Relaxed structures from a DFT study of HBr adsorbed on α-quartz SiO2(0001) with 9.7 F per nm²

They can include metastable forms and reference structures, such as a clean host or a free molecule. Learned potentials proposed many of the starting structures, and made any amorphous part.

A slab (BrF14H15O70Si35), relaxed in r2SCAN+rVV10 with the first 56 atoms held:
135
Lattice="12.8783 0 0 -6.4392 11.153 0 0 0 27" pbc="T T F"
O 4.898 0.035 5
H 0.004 0.703 5.009
O 0.299 1.628 5
H 8.283 2.296 5.009
O 8.578 3.221 5
H 3.683 3.89 5.009
O 3.978 4.815 5
H -0.916 5.483 5.009
O -0.621 6.408 5
H 7.363 7.076 5.009
O 7.658 8.001 5
H 2.764 8.669 5.009
O 3.058 9.595 5
H -1.836 10.263 5.009
H 6.634 0.006 5.192
H 2.035 1.599 5.192
H 10.314 3.192 5.192
H 5.714 4.786 5.192
H 1.115 6.379 5.192
H -3.485 7.972 5.192
H 4.794 9.565 5.192
O 7.541 0.274 5.441
O 2.942 1.867 5.441
O -1.658 3.46 5.441
O 6.621 5.053 5.441
O 2.022 6.647 5.441
O -2.578 8.24 5.441
O 5.701 9.833 5.441
Si 4.106 0.968 6.098
Si -0.493 2.562 6.098
Si 7.786 4.155 6.098
Si 3.187 5.748 6.098
Si -1.413 7.341 6.098
Si 6.866 8.935 6.098
Si 2.267 10.528 6.098
O 9.677 0.513 6.697
O 5.077 2.107 6.697
O 0.478 3.7 6.697
O 8.757 5.293 6.697
O 4.157 6.887 6.697
O -0.442 8.48 6.697
O -5.042 10.073 6.697
O -0.869 1.538 7.291
O 7.41 3.131 7.291
O 2.81 4.724 7.291
O -1.789 6.317 7.291
O 6.49 7.911 7.291
O 1.891 9.504 7.291
O -2.709 11.097 7.291
Si 10.744 0.739 7.89
Si 6.144 2.333 7.89
Si 1.545 3.926 7.89
Si -3.054 5.519 7.89
Si 5.224 7.113 7.89
Si 0.625 8.706 7.89
Si -3.974 10.299 7.89
O 6.642 0.92 8.485
O 2.035 2.515 8.496
O 10.32 4.108 8.49
O 5.723 5.701 8.487
O 1.123 7.296 8.491
O -3.481 8.887 8.49
O 4.802 10.482 8.493
O 10.045 1.577 9.084
O 5.448 3.168 9.088
O 0.846 4.763 9.084
O 9.125 6.356 9.086
O 4.53 7.947 9.088
O -0.078 9.541 9.083
O -4.672 11.136 9.087
Si 1.709 1.477 9.693
Si 9.994 3.071 9.687
Si 5.397 4.665 9.685
Si 0.795 6.258 9.686
Si -3.805 7.851 9.688
Si 4.473 9.443 9.688
Si -0.127 11.037 9.681
O 4.845 0.155 10.291
O 0.246 1.737 10.317
O 8.528 3.337 10.302
O 3.93 4.931 10.296
O -0.671 6.524 10.3
O 7.609 8.118 10.309
O 3.001 9.698 10.292
O 7.399 0.075 10.86
O 2.799 1.669 10.872
O -1.795 3.267 10.865
O 6.485 4.859 10.865
O 1.883 6.446 10.867
O -2.714 8.046 10.863
O 5.558 9.635 10.872
Si 4.114 0.968 11.482
Si -0.495 2.558 11.5
Si 7.793 4.155 11.488
Si 3.192 5.741 11.486
Si -1.405 7.342 11.486
Si 6.867 8.931 11.494
Si 2.272 10.525 11.477
O 9.696 0.504 12.061
O 5.088 2.098 12.095
O 0.483 3.69 12.107
O 8.769 5.286 12.097
O 4.165 6.874 12.097
O -0.428 8.475 12.091
O -5.035 10.062 12.11
O -0.89 1.558 12.699
O 7.409 3.145 12.686
O 2.815 4.721 12.676
O -1.786 6.332 12.685
O 6.485 7.923 12.693
O 1.893 9.524 12.684
O -2.699 11.101 12.677
Si 6.211 2.243 13.241
Si -2.987 5.435 13.243
Si 5.283 7.022 13.247
Si 0.693 8.624 13.239
Si -3.888 10.188 13.23
Si 10.769 0.681 13.252
Si 1.6 3.853 13.254
F 6.778 0.83 13.633
F 10.462 4.026 13.644
F 5.855 5.61 13.642
F 1.264 7.213 13.635
F -3.318 8.772 13.608
F 2.159 2.443 13.681
F 4.882 10.431 13.7
F 10.047 1.338 14.472
F 5.581 2.864 14.529
F 0.987 4.528 14.52
F 9.262 6.065 14.527
F 4.654 7.648 14.532
F 0.06 9.249 14.524
F -4.48 10.798 14.546
H 1.128 1.21 16.03
Br -0.177 1.691 16.313

A slab (BrF14H15O70Si35), relaxed in r2SCAN+rVV10 with the first 56 atoms held:
135
Lattice="12.8783 0 0 -6.4392 11.153 0 0 0 27" pbc="T T F"
O 4.898 0.035 5
H 0.004 0.703 5.009
O 0.299 1.628 5
H 8.283 2.296 5.009
O 8.578 3.221 5
H 3.683 3.89 5.009
O 3.978 4.815 5
H -0.916 5.483 5.009
O -0.621 6.408 5
H 7.363 7.076 5.009
O 7.658 8.001 5
H 2.764 8.669 5.009
O 3.058 9.595 5
H -1.836 10.263 5.009
H 6.634 0.006 5.192
H 2.035 1.599 5.192
H 10.314 3.192 5.192
H 5.714 4.786 5.192
H 1.115 6.379 5.192
H -3.485 7.972 5.192
H 4.794 9.565 5.192
O 7.541 0.274 5.441
O 2.942 1.867 5.441
O -1.658 3.46 5.441
O 6.621 5.053 5.441
O 2.022 6.647 5.441
O -2.578 8.24 5.441
O 5.701 9.833 5.441
Si 4.106 0.968 6.098
Si -0.493 2.562 6.098
Si 7.786 4.155 6.098
Si 3.187 5.748 6.098
Si -1.413 7.341 6.098
Si 6.866 8.935 6.098
Si 2.267 10.528 6.098
O 9.677 0.513 6.697
O 5.077 2.107 6.697
O 0.478 3.7 6.697
O 8.757 5.293 6.697
O 4.157 6.887 6.697
O -0.442 8.48 6.697
O -5.042 10.073 6.697
O -0.869 1.538 7.291
O 7.41 3.131 7.291
O 2.81 4.724 7.291
O -1.789 6.317 7.291
O 6.49 7.911 7.291
O 1.891 9.504 7.291
O -2.709 11.097 7.291
Si 10.744 0.739 7.89
Si 6.144 2.333 7.89
Si 1.545 3.926 7.89
Si -3.054 5.519 7.89
Si 5.224 7.113 7.89
Si 0.625 8.706 7.89
Si -3.974 10.299 7.89
O 6.634 0.922 8.497
O 2.041 2.515 8.49
O 10.323 4.107 8.487
O 5.722 5.703 8.491
O 1.118 7.294 8.491
O -3.478 8.888 8.493
O 4.803 10.479 8.484
O 10.048 1.574 9.088
O 5.445 3.17 9.084
O 0.845 4.763 9.086
O 9.131 6.354 9.088
O 4.52 7.947 9.083
O -0.073 9.543 9.087
O -4.672 11.137 9.084
Si 1.716 1.478 9.688
Si 9.997 3.071 9.685
Si 5.395 4.664 9.686
Si 0.794 6.258 9.688
Si -3.806 7.849 9.688
Si 4.472 9.444 9.68
Si -0.131 11.037 9.693
O 4.846 0.142 10.319
O 0.25 1.743 10.303
O 8.53 3.338 10.296
O 3.929 4.93 10.3
O -0.669 6.525 10.31
O 7.6 8.103 10.292
O 3.005 9.716 10.289
O 7.399 0.076 10.872
O 2.806 1.675 10.864
O -1.794 3.265 10.865
O 6.482 4.852 10.867
O 1.886 6.453 10.863
O -2.721 8.042 10.873
O 5.558 9.633 10.86
Si 4.104 0.964 11.502
Si -0.486 2.561 11.489
Si 7.791 4.147 11.486
Si 3.194 5.748 11.487
Si -1.413 7.338 11.495
Si 6.87 8.93 11.476
Si 2.275 10.527 11.481
O 9.688 0.504 12.095
O 5.083 2.093 12.112
O 0.49 3.693 12.098
O 8.764 5.28 12.098
O 4.171 6.881 12.092
O -0.437 8.469 12.113
O -5.024 10.063 12.058
O -0.869 1.551 12.687
O 7.415 3.127 12.677
O 2.813 4.739 12.685
O -1.795 6.33 12.694
O 6.492 7.93 12.684
O 1.902 9.506 12.675
O -2.734 11.117 12.7
Si 10.811 0.649 13.241
Si 1.612 3.842 13.244
Si -2.997 5.429 13.248
Si 5.292 7.03 13.24
Si 0.714 8.594 13.23
Si 6.203 2.255 13.256
Si -3.954 10.242 13.253
F 2.183 2.432 13.644
F 10.453 4.018 13.644
F 5.864 5.619 13.636
F 1.284 7.177 13.605
F 4.939 10.388 13.633
F 6.766 0.846 13.68
F -3.404 8.84 13.704
F 10.181 1.269 14.529
F 5.593 2.928 14.525
F 0.984 4.471 14.529
F 9.252 6.055 14.532
F 4.661 7.655 14.524
F 0.127 9.201 14.549
F -4.681 10.901 14.469
H -0.714 10.726 16.011
Br 4.435 0.094 16.294

A slab (BrF14H15O70Si35), relaxed in r2SCAN+rVV10 with the first 56 atoms held:
135
Lattice="12.8783 0 0 -6.4392 11.153 0 0 0 27" pbc="T T F"
O 4.898 0.035 5
H 0.004 0.703 5.009
O 0.299 1.628 5
H 8.283 2.296 5.009
O 8.578 3.221 5
H 3.683 3.89 5.009
O 3.978 4.815 5
H -0.916 5.483 5.009
O -0.621 6.408 5
H 7.363 7.076 5.009
O 7.658 8.001 5
H 2.764 8.669 5.009
O 3.058 9.595 5
H -1.836 10.263 5.009
H 6.634 0.006 5.192
H 2.035 1.599 5.192
H 10.314 3.192 5.192
H 5.714 4.786 5.192
H 1.115 6.379 5.192
H -3.485 7.972 5.192
H 4.794 9.565 5.192
O 7.541 0.274 5.441
O 2.942 1.867 5.441
O -1.658 3.46 5.441
O 6.621 5.053 5.441
O 2.022 6.647 5.441
O -2.578 8.24 5.441
O 5.701 9.833 5.441
Si 4.106 0.968 6.098
Si -0.493 2.562 6.098
Si 7.786 4.155 6.098
Si 3.187 5.748 6.098
Si -1.413 7.341 6.098
Si 6.866 8.935 6.098
Si 2.267 10.528 6.098
O 9.677 0.513 6.697
O 5.077 2.107 6.697
O 0.478 3.7 6.697
O 8.757 5.293 6.697
O 4.157 6.887 6.697
O -0.442 8.48 6.697
O -5.042 10.073 6.697
O -0.869 1.538 7.291
O 7.41 3.131 7.291
O 2.81 4.724 7.291
O -1.789 6.317 7.291
O 6.49 7.911 7.291
O 1.891 9.504 7.291
O -2.709 11.097 7.291
Si 10.744 0.739 7.89
Si 6.144 2.333 7.89
Si 1.545 3.926 7.89
Si -3.054 5.519 7.89
Si 5.224 7.113 7.89
Si 0.625 8.706 7.89
Si -3.974 10.299 7.89
O 6.642 0.92 8.484
O 2.034 2.514 8.496
O 10.32 4.108 8.49
O 5.723 5.7 8.487
O 1.123 7.296 8.491
O -3.481 8.887 8.49
O 4.802 10.482 8.494
O 10.046 1.577 9.084
O 5.449 3.168 9.088
O 0.846 4.763 9.084
O 9.125 6.356 9.086
O 4.531 7.947 9.088
O -0.079 9.541 9.083
O -4.672 11.136 9.088
Si 1.709 1.477 9.693
Si 9.996 3.071 9.687
Si 5.397 4.665 9.685
Si 0.795 6.257 9.686
Si -3.805 7.851 9.688
Si 4.473 9.443 9.688
Si -0.127 11.037 9.679
O 4.844 0.156 10.289
O 0.247 1.736 10.319
O 8.529 3.337 10.303
O 3.93 4.931 10.296
O -0.671 6.523 10.299
O 7.61 8.119 10.31
O 3 9.697 10.292
O 7.397 0.074 10.86
O 2.8 1.67 10.872
O -1.793 3.268 10.864
O 6.485 4.859 10.865
O 1.882 6.446 10.867
O -2.713 8.046 10.863
O 5.558 9.636 10.873
Si 4.115 0.968 11.481
Si -0.495 2.557 11.502
Si 7.793 4.155 11.488
Si 3.192 5.74 11.486
Si -1.405 7.341 11.486
Si 6.866 8.931 11.495
Si 2.271 10.524 11.476
O 9.695 0.504 12.058
O 5.089 2.098 12.093
O 0.484 3.687 12.111
O 8.769 5.287 12.097
O 4.165 6.874 12.098
O -0.427 8.474 12.091
O -5.036 10.062 12.112
O -0.893 1.558 12.7
O 7.41 3.146 12.687
O 2.816 4.721 12.677
O -1.785 6.332 12.684
O 6.484 7.923 12.694
O 1.893 9.524 12.684
O -2.697 11.1 12.674
Si 6.211 2.243 13.24
Si -2.987 5.436 13.243
Si 5.282 7.022 13.248
Si 0.693 8.623 13.239
Si -3.885 10.187 13.229
Si 10.764 0.682 13.253
Si 1.604 3.849 13.256
F 6.779 0.83 13.632
F 10.462 4.026 13.643
F 5.854 5.611 13.644
F 1.265 7.213 13.636
F -3.315 8.771 13.605
F 2.167 2.44 13.679
F 4.876 10.434 13.704
F 10.037 1.341 14.469
F 5.58 2.863 14.528
F 0.994 4.522 14.524
F 9.263 6.065 14.528
F 4.652 7.649 14.532
F 0.06 9.248 14.523
F -4.473 10.795 14.548
H 1.123 1.162 16.009
Br -0.163 1.694 16.291

A slab (BrF14H15O70Si35), relaxed in r2SCAN+rVV10 with the first 56 atoms held:
135
Lattice="12.8783 0 0 -6.4392 11.153 0 0 0 27" pbc="T T F"
O 4.898 0.035 5
H 0.004 0.703 5.009
O 0.299 1.628 5
H 8.283 2.296 5.009
O 8.578 3.221 5
H 3.683 3.89 5.009
O 3.978 4.815 5
H -0.916 5.483 5.009
O -0.621 6.408 5
H 7.363 7.076 5.009
O 7.658 8.001 5
H 2.764 8.669 5.009
O 3.058 9.595 5
H -1.836 10.263 5.009
H 6.634 0.006 5.192
H 2.035 1.599 5.192
H 10.314 3.192 5.192
H 5.714 4.786 5.192
H 1.115 6.379 5.192
H -3.485 7.972 5.192
H 4.794 9.565 5.192
O 7.541 0.274 5.441
O 2.942 1.867 5.441
O -1.658 3.46 5.441
O 6.621 5.053 5.441
O 2.022 6.647 5.441
O -2.578 8.24 5.441
O 5.701 9.833 5.441
Si 4.106 0.968 6.098
Si -0.493 2.562 6.098
Si 7.786 4.155 6.098
Si 3.187 5.748 6.098
Si -1.413 7.341 6.098
Si 6.866 8.935 6.098
Si 2.267 10.528 6.098
O 9.677 0.513 6.697
O 5.077 2.107 6.697
O 0.478 3.7 6.697
O 8.757 5.293 6.697
O 4.157 6.887 6.697
O -0.442 8.48 6.697
O -5.042 10.073 6.697
O -0.869 1.538 7.291
O 7.41 3.131 7.291
O 2.81 4.724 7.291
O -1.789 6.317 7.291
O 6.49 7.911 7.291
O 1.891 9.504 7.291
O -2.709 11.097 7.291
Si 10.744 0.739 7.89
Si 6.144 2.333 7.89
Si 1.545 3.926 7.89
Si -3.054 5.519 7.89
Si 5.224 7.113 7.89
Si 0.625 8.706 7.89
Si -3.974 10.299 7.89
O 6.637 0.921 8.491
O 2.041 2.515 8.494
O 10.322 4.106 8.484
O 5.713 5.702 8.496
O 1.121 7.295 8.49
O -3.476 8.886 8.487
O 4.804 10.482 8.491
O 10.04 1.574 9.083
O 5.446 3.17 9.087
O 0.847 4.764 9.084
O 9.128 6.354 9.088
O 4.525 7.95 9.084
O -0.075 9.543 9.086
O -4.668 11.134 9.088
Si 1.713 1.476 9.688
Si 9.991 3.07 9.679
Si 5.389 4.664 9.693
Si 0.796 6.258 9.688
Si -3.802 7.851 9.685
Si 4.475 9.444 9.687
Si -0.126 11.038 9.688
O 4.85 0.152 10.31
O 0.241 1.73 10.292
O 8.524 3.342 10.289
O 3.926 4.923 10.319
O -0.67 6.523 10.303
O 7.61 8.117 10.297
O 3.009 9.71 10.3
O 7.406 0.08 10.863
O 2.799 1.669 10.873
O -1.801 3.259 10.86
O 6.48 4.857 10.871
O 1.886 6.455 10.865
O -2.714 8.045 10.865
O 5.562 9.632 10.867
Si 4.107 0.965 11.495
Si -0.489 2.557 11.476
Si 7.794 4.154 11.481
Si 3.185 5.744 11.502
Si -1.406 7.341 11.489
Si 6.871 8.926 11.487
Si 2.275 10.528 11.486
O 9.691 0.508 12.092
O 5.083 2.095 12.113
O 0.495 3.691 12.059
O 8.768 5.284 12.094
O 4.163 6.874 12.111
O -0.43 8.473 12.098
O -5.034 10.059 12.098
O -0.867 1.557 12.684
O 7.421 3.134 12.675
O 2.786 4.744 12.7
O -1.789 6.331 12.687
O 6.495 7.906 12.678
O 1.894 9.519 12.684
O -2.715 11.11 12.694
Si 10.812 0.657 13.24
Si 6.234 2.22 13.23
Si -2.988 5.429 13.241
Si 0.692 8.622 13.244
Si -3.917 10.208 13.248
Si 1.565 3.868 13.253
Si 5.283 7.035 13.256
F 6.804 0.804 13.604
F 10.459 4.016 13.633
F 1.263 7.212 13.644
F -3.344 8.797 13.644
F 4.944 10.399 13.636
F 2.116 2.466 13.703
F 5.846 5.625 13.679
F 10.179 1.282 14.524
F 5.647 2.827 14.549
F 0.84 4.527 14.469
F 9.26 6.049 14.528
F 4.673 7.706 14.526
F 0.064 9.252 14.528
F -4.546 10.834 14.532
H 4.8 4.33 16.024
Br 3.515 4.866 16.302
